Computed values

RPBE predicts that grain-boundary diffusion of N along the (10-11)[1-210] symmetric tilt boundary of hcp Ti (remark: the same calculation in r2SCAN missed its lab check) has a ΔE_seg (reference: most stable solute site in bulk Ti, negative = segregation favored) of -0.05 eV.